InGaScAlS6 (space group #146); PBEsol; formation energy per atom: -1.03 eV atom⁻¹